zinc blende aluminum arsenide [F-43m], H–H complex (H_i–H_i), charge 0, nearly D2d symmetry, local vibrational mode: the 2nd highest of 3, mainly a rattling of the whole H2 molecule, 2-fold degenerate
functional: HSE06 at r2SCAN's lattice
harmonic wavenumber (64-site cell, one k-point): 731 cm-1